Simulation summary

Cs2Fe3ZrF12 (C2/m, no. 12) / PBE+U / net magnetic moment μ: 0.22 μ_B/atom
Co3N (P6322), spins ferromagnetic / PBEsol+SOC / net magnetic moment μ: 0.69 μ_B/atom
Eu2STe (P4/mmm, no. 123) / DFT-HSE06 / net magnetic moment μ: 3.50 μ_B/atom
ScIrCoSn (F-43m, no. 216) / r²SCAN+rVV10 / net magnetic moment μ: 0.26 μ_B/atom
Fe6SnGe (P4/mmm), on the lattice of Fe6GaGe / DFT-PBEsol / net magnetic moment μ: 1.55 μ_B/atom
TiWCo5CuAl4 (Pmmm, no. 47) / DFT-r2SCAN / net magnetic moment μ: 0.22 μ_B/atom
MoCu3Co2 (P-6m2, no. 187) / LAK / net magnetic moment μ: 0.62 μ_B/atom
Ag5Co2S4Br (I4mm, no. 107), on the lattice of Na5Co2S4Br / DFT-PBEsol / net magnetic moment μ: 0.00 μ_B/atom
RuFeP2 (P21/m), +0.5% biaxial strain in the (001) plane / r²SCAN-L / net magnetic moment μ: 0.09 μ_B/atom
Li3CuF6 (R3, no. 146), on the lattice of Li3AgF6 / DFT-r2SCAN (remark: doubtful: the cells may be in different spin or electronic states, so their differences needn't come from the stated change) / net magnetic moment μ: 0.20 μ_B/atom
antifluorite K2OsBr6 / DFT-HSE06 / net magnetic moment μ: 0.22 μ_B/atom
Mn2RuGa (P4/mmm), at 2 GPa / DFT-PBEsol / net magnetic moment μ: 0.00 μ_B/atom; vs experiment: Mn2RuGa (C1b, F-43m): saturation moment per atom 0.1 μB (cubic film)